Calculated properties

Task: estimate the HSE06 result for CaNaAs [F-43m] (remark: doubtful).
Answer: hole conductivity effective mass (directional harmonic mean) 2.265 m₀

Task: estimate the PBEsol result for MgBe2Zn3Te6 [P3m1].
Answer: calculated direct gap Eg,dir 1.637 eV